LaPd2GeSb (Cmme), Sn substituting for Ge, 1 in 6 / r2SCAN / N(E) within ~0.4 eV of EF 0.414 states/eV per atom